Computed values

OsSi (Pm-3m, no. 221), rearranged defect that began as N on Os's site by RPBE (remark: not checked against measurements; a host atom left its site as it relaxed) => E_f − E_f,min for N sites, Os-rich limit bounded by zero native defect formation energy 1.82 eV, E_f − E_f,min for N sites, Si-rich limit bounded by zero native defect formation energy 0.00 eV, formation energy above that of the most favorable N site, for chemical potentials at the middle of their allowed range 0.00 eV